Computed values

Within DFT-r2SCAN, Cu₆GeNiS₈ in F4̄3m is found to have an average spin moment m_s per Ni site including the moments it induces of 0.87 Bohr magnetons.